DFT results

DFT (r2SCAN) gives Ca2SiO5H2 [No. 61] a computed bandgap energy of 5.42 eV. r2SCAN+rVV10 predicts that TiNbC [P3m1] has a computed bandgap energy of 0.00 eV.